DFT results

compound; symmetry; system; theory; remark; result; measured
Sc2PdO4; No. 14; -; r2SCAN; -; E_form -2.8 eV/atom; -
BiHg3SeS3Br; Pm; -; r2SCAN; -; ε∞ (r2SCAN) 7.98; -
C49 titanium disilicide; -; no spin; r2SCAN; -; E_form -0.5 eV/atom; TiSi2 (Fddd): formation enthalpy = -42.9 kcal/mol (298 K)
ScBe4C2N; R3m; -; diffusion Monte Carlo on cohesion (with LDA's fixed nodes, against r2SCAN); -; ΔE_coh (DMC − DFT) -0.26 eV/atom; -
CuNa2SiO4; No. 84; -; a test of r2SCAN+U's magnetic order (no splitting calculated); not an altermagnet; mean altermagnetic spin-splitting energy calculated with the HSE06 hybrid functional 0.000 eV; -
RuBiF7; No. 14; -; r2SCAN+rVV10; -; "mass density 5.86 g/cc; energy relative to the most stable decomposition products 0 meV per atom; cohesive energy (E_coh) 3.99 eV/atom"; -
Mn2Li6ON2S (100) surface; No. 100; -; r2SCAN; -; surface energy per unit area 0.8 J/m²; -
GaB; No. 66; -; r2SCAN; -; volume per atom 14 Å3/atom; -
TiY2Se5; No. 62; no spin; r2SCAN+rVV10; -; E_form -1.8 eV/atom; -
As4Se3S3 (2-1-11) surface; No. 157; -; r2SCAN+rVV10; -; surface energy per unit area 0.3 J/m²; -
AlFeAc2O6; No. 125; -; r2SCAN+U; -; calculated direct band gap 2.79 eV; -
V2SiO6; No. 1; -; r2SCAN+U; -; calculated direct band gap 0.46 eV; -